{"formula": "the reaction Rh(EtCp)(chd)* → Rh(EtCp)* + chd* on Rh(211) precovered with 7.9 NH per nm²", "case": "1.78 nm² cell, chd: 1,3-cyclohexadiene", "xc": "harmonic transition-state theory on RPBE//rev-vdW-DF2", "remark": "may be too fast, as any rise to the separated fragments isn't counted; the reactant is unbound in this method, so this means little", "log10 k_fwd (s⁻¹) at 200 °C": -16.6, "log10 k_fwd (s⁻¹) at 300 °C": -11.7, "log10 k_fwd (s⁻¹) at 400 °C": -8.3}
{"formula": "reaction H2* → 2 H* on Ru(10-15) precovered with 3.0 tmm per nm²", "case": "1.35 nm² cell, tmm: trimethylenemethane", "xc": "harmonic transition-state theory on RPBE//rev-vdW-DF2", "remark": "the search may have missed a lower arrangement of the layer; no saddle was found on the path", "log10 k_fwd (s⁻¹) at 200 °C": 12.9, "log10 k_fwd (s⁻¹) at 300 °C": 13.0, "log10 k_fwd (s⁻¹) at 400 °C": 13.1, "log10 of the backward rate constant in site⁻¹ s⁻¹ at 300 °C and unit coverages": 8.2, "log10(s_r) at 300 °C, with s_r the reactive sticking coefficient without blocking by the layer": -2.0}
{"formula": "the reaction CH3C(O)2CHC(CH)O* + O* → CH3C(O)2CHC(C)O* + OH* on Ir(100)", "xc": "harmonic transition-state theory on r²SCAN+rVV10//rev-vdW-DF2", "remark": "the same calculation in rev-vdW-DF2 missed its lab check on barriers", "log10 of the forward rate constant in site⁻¹ s⁻¹ at 200 °C and unit coverages": 2.9, "log10 of the forward rate constant in site⁻¹ s⁻¹ at 300 °C and unit coverages": 4.7, "log10 of the forward rate constant in site⁻¹ s⁻¹ at 400 °C and unit coverages": 5.9, "log10 of the backward rate constant in site⁻¹ s⁻¹ at 300 °C and unit coverages": 3.7}
{"formula": "Al(CH3)3* + MoCl5* → Al(CH3)3Cl* + MoCl4* on Mo(111)", "xc": "harmonic transition-state theory on optB88-vdW//rev-vdW-DF2", "remark": "the same calculation in rev-vdW-DF2 missed its lab check on barriers; only an estimate, as no saddle converged; further bonds break past the saddle", "log10 of the forward rate constant in site⁻¹ s⁻¹ at 200 °C and unit coverages": 6.8, "log10 of the forward rate constant in site⁻¹ s⁻¹ at 300 °C and unit coverages": 8.2, "log10 of the forward rate constant in site⁻¹ s⁻¹ at 400 °C and unit coverages": 9.2, "log10 of the backward rate constant in site⁻¹ s⁻¹ at 300 °C and unit coverages": 13.1}